## SiO2 on Si(001) (model 2), O atom (bonded to 2 Si at 1.64 to 1.65 Å with an angle of 163°; 3.8 Å from the defect's centre; 2.4 Å into the amorphous SiO2 from the interface) at interstitial H (charge +1; 5.4 Å into the amorphous SiO2 from the interface) in a stack
HSE06 results
remark: one small model of the interface
IAO partial charge on O in the ground state: -0.91 e